Calculated properties

Formula	System	Functional	Remark	Result
surface reaction SiClCH₂CHCH₂* → SiCH₂CHCH₂* + Cl* on the Si-terminated PtSi(011) surface (axes b < a < c)	-	RPBE//rev-vdW-DF2	the barrier may be far too high, as the path may not begin at the reactant's lowest pose	transition-state energy relative to the adsorbed reactant 0.65 eV
dissociative splitting of P2(ads) to 2 P(ads) over Al-terminated Al₃Ti (110)	-	RPBE//rev-vdW-DF2	-	transition-state energy relative to the adsorbed reactant 0.48 eV
reaction Al(N(CH3)2)2* → Al(N(CH3)2)* + N(CH3)2* on Al-terminated γ-TiAl(110)	-	optB88-vdW//rev-vdW-DF2	the same calculation in rev-vdW-DF2 missed its lab check	transition-state energy relative to the adsorbed reactant 1.15 eV
BHOC(CF₃)(CHC(CF₃)(O))(ads) → BOC(CF₃)(CHC(CF₃)(O))(ads) + H(ads) on Ir(211)	-	rev-vdW-DF2	this method missed its lab check	transition-state energy relative to the adsorbed reactant 0.54 eV
CH₂NH₂* → CHNH₂* + H* on the Si-terminated tetragonal MoSi₂(112) surface	-	RPBE//rev-vdW-DF2	-	transition-state energy relative to the adsorbed reactant 1.67 eV
CH₃CH₂CH₂CH₂_ad → CH₃CH₂CH₂CH_ad + H_ad on TiSi₂(021) (C49 phase, Si termination, axes b > c > a)	-	RPBE//rev-vdW-DF2	-	transition-state energy relative to the adsorbed reactant 0.92 eV
reaction Rh(cyclo[CH2CH2CHCHCH2CHCHCH])(Cp)* → Rh(Cp)* + cyclo[CH2CH2CHCHCH2CHCHCH]* on Rh(111)	-	rev-vdW-DF2	this method missed its lab check; a bond is so stretched that an adsorbate may be little more than its pieces; close to its periodic image, so may depend on the cell's size; DFT didn't follow the whole path; the saddle is mainly another motion than the bond's breaking	transition-state energy relative to the adsorbed reactant 0.95 eV
the reaction CHNH2* → CNH2* + H* on Si-terminated TaSi2(10-12)	-	rev-vdW-DF2	this method missed its lab check; the surface itself rearranges	transition-state energy relative to the adsorbed reactant 0.88 eV
SiClCH3* dissociation to SiCH3* + Cl* at the (111) surface of copper	-	rev-vdW-DF2	this method missed its lab check	transition-state energy relative to the adsorbed reactant 0.29 eV
reaction Co(cyclo[CCHCHCHCH])(Cp)* → Co(Cp)* + cyclo[CCHCHCHCH]* on Co/Si-terminated CoSi(100)	-	RPBE//rev-vdW-DF2	-	transition-state energy relative to the adsorbed reactant 0.45 eV
decomposition of adsorbed BOC(CH₃)(CHC(CH₃)(O)) to adsorbed acetylacetonate and adsorbed atomic boron on the (101̄1) surface of ruthenium	acac: acetylacetonate	rev-vdW-DF2	this method missed its lab check; the barrier may be too low, as DFT didn't follow the whole path	transition-state energy relative to the adsorbed reactant 1.04 eV
CH₃NCH₂_ads → CH₃NCH_ads + H_ads on silicon-terminated NiSi₂(111)	-	RPBE//rev-vdW-DF2	-	transition-state energy relative to the adsorbed reactant 0.88 eV; transition-state energy relative to the gas-phase reactant 0.29 eV